| formula | space group | method | mean bond length between the Ti site and its 7 nearest neighbours [Å] |
|---|---|---|---|
| baddeleyite-type TiO2 | P21/c | DFT (r2SCAN) | 2.026 |